{"formula": "MoTaV2Ge2", "sg": "#99", "xc": "PET-OMAD-S (machine-learned potential)", "remark": "doubtful: the cell is unstable against strain in DFT", "stiffness matrix element C11 [GPa]": 176.5, "stiffness matrix element C12 [GPa]": 270.2, "stiffness matrix element C13 [GPa]": 121.8, "stiffness matrix element C33 [GPa]": 358.6, "stiffness matrix element C44 [GPa]": 64.12}
{"formula": "caesium niobate", "sg": "#160", "xc": "PBEsol", "remark": "doubtful: the cell is unstable against strain in DFT", "stiffness matrix element C11 [GPa]": 152.8, "stiffness matrix element C12 [GPa]": 46.34, "stiffness matrix element C13 [GPa]": 14.96, "stiffness matrix element C33 [GPa]": 160.3, "stiffness matrix element C44 [GPa]": 8.25}
{"formula": "VMnGa2", "sg": "#216", "xc": "HSE06", "remark": "doubtful: the cell is unstable against strain in DFT", "stiffness matrix element C11 [GPa]": 146.6, "stiffness matrix element C12 [GPa]": 212.3, "stiffness matrix element C44 [GPa]": -629.8}
{"formula": "W3Rh", "sg": "#225", "xc": "PET-OMat-S (machine-learned potential)", "stiffness matrix element C11 [GPa]": 243.5, "stiffness matrix element C12 [GPa]": 270.1, "stiffness matrix element C44 [GPa]": 125.4}
{"formula": "YNbGe", "sg": "#129", "xc": "PET-OMat-S (machine-learned potential)", "remark": "doubtful: the cell is unstable against strain in DFT", "stiffness matrix element C11 [GPa]": 99.87, "stiffness matrix element C12 [GPa]": 103.6, "stiffness matrix element C13 [GPa]": 59.47, "stiffness matrix element C33 [GPa]": 158.1, "stiffness matrix element C44 [GPa]": 52.22}
{"formula": "YZrF6", "sg": "#225", "xc": "SevenNet-0 (machine-learned potential)", "stiffness matrix element C11 [GPa]": 219.3, "stiffness matrix element C12 [GPa]": 12.27, "stiffness matrix element C44 [GPa]": -1.14}
{"formula": "Pb3PtS7Te", "sg": "#160", "xc": "PBEsol", "stiffness matrix element C11 [GPa]": 52.47, "stiffness matrix element C12 [GPa]": 26.60, "stiffness matrix element C13 [GPa]": 18.18, "stiffness matrix element C33 [GPa]": 32.80, "stiffness matrix element C44 [GPa]": -0.27}
{"formula": "Nb2As", "sg": "#139", "xc": "HSE06", "remark": "doubtful: the cell is unstable against strain in DFT", "stiffness matrix element C11 [GPa]": 171.3, "stiffness matrix element C12 [GPa]": 223.7, "stiffness matrix element C13 [GPa]": 142.7, "stiffness matrix element C33 [GPa]": 371.7, "stiffness matrix element C44 [GPa]": 70.25}
{"formula": "LiBaAgVSe4", "sg": "I-4", "xc": "PET-OMat-S (machine-learned potential)", "stiffness matrix element C11 [GPa]": 50.65, "stiffness matrix element C12 [GPa]": 44.86, "stiffness matrix element C13 [GPa]": 24.34, "stiffness matrix element C33 [GPa]": 43.19, "stiffness matrix element C44 [GPa]": 15.77}
{"formula": "Ra2ZnSO6", "sg": "#225", "xc": "PET-MAD-S 1.6 (machine-learned potential)", "stiffness matrix element C11 [GPa]": 127.2, "stiffness matrix element C12 [GPa]": 149.4, "stiffness matrix element C44 [GPa]": 113.5}
{"formula": "BaCu2SiS4", "sg": "#121", "xc": "PET-MAD-S 1.6 (machine-learned potential)", "stiffness matrix element C11 [GPa]": 64.14, "stiffness matrix element C12 [GPa]": 93.91, "stiffness matrix element C13 [GPa]": 46.51, "stiffness matrix element C33 [GPa]": 67.24, "stiffness matrix element C44 [GPa]": 22.38}
{"formula": "PbIrF6", "sg": "#148", "xc": "r2SCAN", "stiffness matrix element C11 [GPa]": 22.60, "stiffness matrix element C12 [GPa]": 14.35, "stiffness matrix element C13 [GPa]": 15.54, "stiffness matrix element C33 [GPa]": 36.02, "stiffness matrix element C44 [GPa]": 15.69, "maximum spin magnetic moment on a single atom [μ_B]": 0.603}
{"formula": "Ta2V5", "sg": "I4/mmm", "xc": "PET-OMAD-S (machine-learned potential)", "stiffness matrix element C11 [GPa]": 235.9, "stiffness matrix element C12 [GPa]": 139.8, "stiffness matrix element C13 [GPa]": 135.5, "stiffness matrix element C33 [GPa]": 238.3, "stiffness matrix element C44 [GPa]": -6.39}
{"formula": "Cu3ZnGa2", "sg": "#123", "xc": "MACE-MPA-0 (machine-learned potential)", "stiffness matrix element C11 [GPa]": 85.00, "stiffness matrix element C12 [GPa]": 102.9, "stiffness matrix element C13 [GPa]": 92.71, "stiffness matrix element C33 [GPa]": 132.8, "stiffness matrix element C44 [GPa]": 42.61}
{"formula": "Cs2RbInF6", "sg": "#148", "xc": "r2SCAN", "remark": "doubtful: the cell is unstable against strain in DFT", "stiffness matrix element C11 [GPa]": 33.23, "stiffness matrix element C12 [GPa]": 45.52, "stiffness matrix element C13 [GPa]": 27.17, "stiffness matrix element C33 [GPa]": 43.80, "stiffness matrix element C44 [GPa]": 0.70}
{"formula": "rhodium metal", "sg": "#139", "xc": "PBEsol", "remark": "doubtful: the cell is unstable against strain in DFT", "stiffness matrix element C11 [GPa]": 224.5, "stiffness matrix element C12 [GPa]": 390.8, "stiffness matrix element C13 [GPa]": 180.1, "stiffness matrix element C33 [GPa]": 554.7, "stiffness matrix element C44 [GPa]": 165.2}
{"formula": "barium sulfate", "sg": "#141", "xc": "LDA", "stiffness matrix element C11 [GPa]": 123.7, "stiffness matrix element C12 [GPa]": 15.81, "stiffness matrix element C13 [GPa]": 48.45, "stiffness matrix element C33 [GPa]": 190.6, "stiffness matrix element C44 [GPa]": 20.88}
{"formula": "RbCs2P", "sg": "#225", "xc": "MACE-MPA-0 (machine-learned potential)", "stiffness matrix element C11 [GPa]": 15.70, "stiffness matrix element C12 [GPa]": 15.76, "stiffness matrix element C44 [GPa]": 9.56}
{"formula": "LaRuP", "sg": "#194", "xc": "SevenNet-0 (machine-learned potential)", "stiffness matrix element C11 [GPa]": 137.2, "stiffness matrix element C12 [GPa]": 167.8, "stiffness matrix element C13 [GPa]": 87.73, "stiffness matrix element C33 [GPa]": 126.2, "stiffness matrix element C44 [GPa]": 11.02}
{"formula": "Al5Y", "sg": "#123", "xc": "MACE-MPA-0 (machine-learned potential)", "stiffness matrix element C11 [GPa]": 69.38, "stiffness matrix element C12 [GPa]": 73.92, "stiffness matrix element C13 [GPa]": 46.97, "stiffness matrix element C33 [GPa]": 128.9, "stiffness matrix element C44 [GPa]": 43.51}
{"formula": "HfPt2Si2", "sg": "#139", "xc": "MACE-MPA-0 (machine-learned potential)", "stiffness matrix element C11 [GPa]": 140.5, "stiffness matrix element C12 [GPa]": 256.7, "stiffness matrix element C13 [GPa]": 195.3, "stiffness matrix element C33 [GPa]": 354.8, "stiffness matrix element C44 [GPa]": 42.67}
{"formula": "CaSnP2", "sg": "I-42d", "xc": "PBEsol", "remark": "doubtful: the cell is unstable against strain in DFT", "stiffness matrix element C11 [GPa]": 116.5, "stiffness matrix element C12 [GPa]": 48.29, "stiffness matrix element C13 [GPa]": 34.71, "stiffness matrix element C33 [GPa]": 28.38, "stiffness matrix element C44 [GPa]": 14.76}
{"formula": "TiAuAl", "sg": "F-43m", "xc": "EAM (force field)", "stiffness matrix element C11 [GPa]": 79.36, "stiffness matrix element C12 [GPa]": 86.86, "stiffness matrix element C44 [GPa]": -12.35}
{"formula": "Cd4SbAsCl2", "sg": "I-4", "xc": "PET-OMat-S (machine-learned potential)", "stiffness matrix element C11 [GPa]": 27.50, "stiffness matrix element C12 [GPa]": 23.70, "stiffness matrix element C13 [GPa]": 22.36, "stiffness matrix element C33 [GPa]": 41.85, "stiffness matrix element C44 [GPa]": -1.73}
{"formula": "NaF3", "sg": "#166", "xc": "PET-MAD-S 1.6 (machine-learned potential)", "remark": "doubtful: the cell is unstable against strain in DFT", "stiffness matrix element C11 [GPa]": 28.94, "stiffness matrix element C12 [GPa]": 43.77, "stiffness matrix element C13 [GPa]": 19.00, "stiffness matrix element C33 [GPa]": 107.1, "stiffness matrix element C44 [GPa]": 16.09}
{"formula": "Pb5ZnS6", "sg": "#164", "xc": "SevenNet-l3i5 (machine-learned potential)", "stiffness matrix element C11 [GPa]": -1512, "stiffness matrix element C12 [GPa]": 1631, "stiffness matrix element C13 [GPa]": 43.19, "stiffness matrix element C33 [GPa]": 83.38, "stiffness matrix element C44 [GPa]": -592.5}
{"formula": "Ga4Pb", "sg": "I4/m", "xc": "optB88-vdW", "remark": "doubtful: the pseudopotential, basis or grid may have caused an error", "stiffness matrix element C11 [GPa]": 49.51, "stiffness matrix element C12 [GPa]": 33.46, "stiffness matrix element C13 [GPa]": 34.38, "stiffness matrix element C33 [GPa]": 43.33, "stiffness matrix element C44 [GPa]": -28.19}
{"formula": "Au3In2Sn", "sg": "#155", "xc": "PET-OMat-S (machine-learned potential)", "stiffness matrix element C11 [GPa]": 68.25, "stiffness matrix element C12 [GPa]": 61.75, "stiffness matrix element C13 [GPa]": 60.49, "stiffness matrix element C33 [GPa]": 101.3, "stiffness matrix element C44 [GPa]": 0.12}
{"formula": "Mg2AgHg3", "sg": "#166", "xc": "PET-MAD-S 1.6 (machine-learned potential)", "stiffness matrix element C11 [GPa]": 53.73, "stiffness matrix element C12 [GPa]": 52.39, "stiffness matrix element C13 [GPa]": 46.15, "stiffness matrix element C33 [GPa]": 98.50, "stiffness matrix element C44 [GPa]": 9.11, "maximum phonon frequency at Γ (simulation cell) [cm-1]": 209.6}
{"formula": "MoRhPt2Al4", "sg": "#99", "xc": "PET-OMat-S (machine-learned potential)", "remark": "doubtful: the cell is unstable against strain in DFT", "stiffness matrix element C11 [GPa]": 176.0, "stiffness matrix element C12 [GPa]": 210.3, "stiffness matrix element C13 [GPa]": 152.2, "stiffness matrix element C33 [GPa]": 221.2, "stiffness matrix element C44 [GPa]": 91.46}
{"formula": "TiMo2Ga", "sg": "P4/mmm", "xc": "PBEsol", "remark": "doubtful: the cell is unstable against strain in DFT", "stiffness matrix element C11 [GPa]": 233.4, "stiffness matrix element C12 [GPa]": 254.8, "stiffness matrix element C13 [GPa]": 133.2, "stiffness matrix element C33 [GPa]": 293.4, "stiffness matrix element C44 [GPa]": 78.33}
{"formula": "Ti5Ta", "sg": "#189", "xc": "PBEsol", "remark": "doubtful: the cell is unstable against strain in DFT", "stiffness matrix element C11 [GPa]": 23.75, "stiffness matrix element C12 [GPa]": 268.8, "stiffness matrix element C13 [GPa]": 95.27, "stiffness matrix element C33 [GPa]": 215.1, "stiffness matrix element C44 [GPa]": 22.10}